At the DFT (LDA) level, the (110) surface of Mg2ScZn in P4mm (4.4 Å film) shows a density of states within about 0.2 eV of the Fermi energy of 0.940 states/eV per atom. At the HSEsol level, the (001) facet of rhodium antimonide RhSb in Pnma, orthorhombic (slab thickness = 6.3 Å) shows a density of states within about 0.2 eV of the Fermi energy of 0.270 states/eV per atom.